{"formula": "GaN", "case": "native Ga interstitial neighboring a Ca-for-Ga substitution, lowest-energy configuration for each charge state", "xc": "r2SCAN", "remark": "one charge would lose its carrier to a band; not checked against measurements", "transition level above valence band (+2/0) [eV]": 2.47, "pressure coefficient of the transition level's height above the valence band (+2/0) [meV/GPa]": 25, "pressure coefficient of the transition level's depth below the conduction band (+2/0) [meV/GPa]": 11}
{"formula": "rhombohedral Bi2Se3", "sg": "R-3m", "case": "interstitial Al", "xc": "DD-RSH-CAM + a hydrogenic model with r2SCAN's band mass", "remark": "a lower state may be missing; spin-orbit coupling matters here, and is left out; this method missed its lab check", "transition level above valence band (+3/+2) [eV]": 0.74, "transition level below conduction band (+3/+2) [eV]": 0.01, "transition level above valence band (+2/+1) [eV]": 0.75, "transition level below conduction band (+2/+1) [eV]": 0.00, "transition level above valence band (+1/0) [eV]": 0.75, "transition level below conduction band (+1/0) [eV]": 0.00}